Computed values

When HfZr2SiO8 (Pm) is calculated with PBEsol, the electron effective mass m* is 0.70 m₀.

When TiAl2SrO6 (I-42m) is calculated with PBEsol, the electron effective mass m* is 1.32 m₀.